Ag₄Cu₄Rh [I4/mmm] was studied in HSE06, where its V/N equals 14.7 Å^3/atom.
Within r2SCAN+SOC, the (100) surface plane of SnLa₂Se₅ [Pbam] (12.1 Å thick film) is found to have an electron work function of 5.48 eV.
Within r2SCAN, a neutral Ca interstitial in BaCa3Se4 [P63/mmc] (48-atom cell) (remark: doubtful) is found to have a total magnetic moment per cell of 1.994 Bohr magnetons.
Within vdW-DF2, HfTeSe₄ [P2/m] (remark: doubtful: it includes the strain energy of another functional's geometry) is found to have a formation energy from the elements of -0.56 eV/atom.
Ag₂YSr₂ [P4/mbm] was studied in HISS, where its electronic DOS in a window of about ±0.4 eV centered on the Fermi energy equals 0.666 states/eV per atom.
Ag₃SrSe₃ [R-3] was studied in PBEsol, where its electronic DOS in a window of about ±0.4 eV centered on the Fermi energy equals 0.642 states/eV per atom.
Within LDA, a two-dimensional structure of SnTiS₃Se [Pm] (2L) (remark: doubtful) is found to have a conduction band minimum below the vacuum level of 5.85 eV.
The (100) surface plane of In₂Au₃Pd₂ [C2/m] (8.6 Å thick film) was studied in vdW-DF3-opt2 (remark: doubtful: it includes the strain energy of another functional's geometry), where its E_surf equals 1.35 J/m2.
Within r2SCAN+rVV10, a neutral Ni vacancy (V_Ni) in NiPd₂Sc₃ [P4/mmm] (24-atom simulation cell, with respect to the elemental phases) is found to have an E_form of 1.46 eV.
A (110) film of Ir2ZnAl (about 13 Å thick) was studied in PBEsol (remark: doubtful), where its electronic DOS in a window of about ±0.2 eV centered on the Fermi energy equals 0.579 states/eV per atom.
Substitutional Ga on the B site (Ga_B) (next to 2 P and 2 Sb) in B₄P₂AsSb [Pmm2] (sublattice concentration 1/16) was studied in MACE-MPA-0 (machine-learned potential), where its ΔE_sub equals 0.63 eV.
Within PBEsol+DMFT, a neutral Co vacancy (V_Co) in Ga₃Co₂Mn [P4/mmm] (24-site supercell) is found to have a largest paramagnetic-state d-shell local moment at long times of 2.882 Bohr magnetons and a maximum short-time (τ = 0) d-shell moment of 3.197 Bohr magnetons.
Within PBEsol, a neutral Se-on-Sn antisite defect (Se_Sn) in a sheet of SnHf₂Se₆ (36-site supercell) is found to have an ionization energy of 5.82 eV.
BiRh₂PS₂ [P2₁] was studied in PBEsol, where its formation energy from the elements equals -0.55 eV/atom.
Within r2SCAN, the (100) surface of Pd2TeSe2S [P21] (12.2 Å film) is found to have an electronic DOS in a window of about ±0.2 eV centered on the Fermi energy of 0.339 states/eV per atom.
Within r2SCAN, S substituting for Sb in In2Al2As3Sb [P3m1] (1 in 4) is found to have a calculated max. energy gap near E_F of 0.594 eV and a calculated gap between the highest occupied and lowest unoccupied levels of 0.000 eV.
GaMg3 [Pm-3m] was studied in r2SCAN, where its V/N equals 19.9 Å^3/atom.
Within r2SCAN, substitutional Zr on the Ta site (Zr_Ta) (site 3 of 3) in Mo₃Ta₅ [C2/m] (sublattice concentration 1/15) is found to have a ΔE_sub of 0.65 eV.
Within HSE06, a neutral Bi-on-Ni antisite defect (Bi_Ni) in Bi₂NiAu [P-3m1] (36-atom simulation cell, with respect to the elemental phases) (remark: doubtful: it includes the strain energy of another functional's geometry) is found to have an E_form of 1.80 eV.
Y2MnZrS6 [R3] was studied in HSE06, where its calculated max. energy gap near E_F equals 2.546 eV, its calculated gap between the highest occupied and lowest unoccupied levels equals 2.546 eV and its max. atomic spin moment m_s equals 4.499 Bohr magnetons.
Within TASK, the (110) surface plane of MoTi₃Si₄ [Cmc2₁] (11.7 Å thick film) is found to have an electronic DOS in a window of about ±0.2 eV centered on the Fermi energy of 0.575 states/eV per atom.
Within r2SCAN, RbF₂ [I4/mmm] is found to have a single-crystal elastic constant C44 of 7.59 GPa, an isotropic Poisson ratio (VRH) of 0.288, a longitudinal sound velocity v_l (polycrystalline) of 3.291 km/s, a transverse wave speed c_T in a polycrystalline solid of 1.796 km/s and a Debye temperature derived from elastic moduli of 224.7 K.
Within HSE06, substitutional P on the N site (P_N) (site 4 of 8) in GaSc₆YN₈ [Pmm2] (sublattice concentration 1/16) is found to have a ΔE_sub of 3.46 eV.
Within LDA, the (100) surface plane of MnTlLi₂Br₆ [P-1] (20.8 Å thick film) is found to have an electron work function of 5.74 eV.
Within HSE06, substitutional Si on the Ga site (Si_Ga) in Ga₂Se₅ [I4/m] (sublattice concentration 1/8) (remark: doubtful: it includes the strain energy of another functional's geometry) is found to have a ΔE_sub of 1.72 eV.
InGeGaTe₃ [P3m1] was studied in MACE-MPA-0 (machine-learned potential) (remark: without LO-TO splitting), where its highest-frequency Γ mode without LO–TO splitting equals 134 1/cm.
Y₂SiSe [R-3m] was studied in r2SCAN+rVV10, where its formation energy from the elements equals -1.55 eV/atom.
Within r2SCAN, the (111) surface plane of Ni₂Si (dinickel silicide) [Fm-3m] (9.1 Å thick film) is found to have an electron work function of 4.64 eV. Experimentally, Ni2Si (Pnma) has a work function of 4.9 eV.
Gd substituting for Bi in Bi2O2Se [I4/mmm] (1 in 10) was studied in HSE06, where its calculated max. energy gap near E_F equals 1.538 eV, its calculated gap between the highest occupied and lowest unoccupied levels equals 1.538 eV, its total magnetic moment per cell equals 7 Bohr magnetons and its max. atomic spin moment m_s equals 6.951 Bohr magnetons.
A (110) film of La8Zn (about 8 Å thick ({100} on the underlying cubic axes), with Ce for the outermost La) was studied in PBEsol, where its electron work function equals 2.99 eV.
ScYGe₂ [Pmc2₁] was studied in PBEsol, where its bulk modulus equals 92 GPa.
The (11-20) surface of UPt [R-3m] (5.7 Å film) was studied in PBEsol+SOC, where its net magnetic moment μ equals 0.60 Bohr magnetons per atom.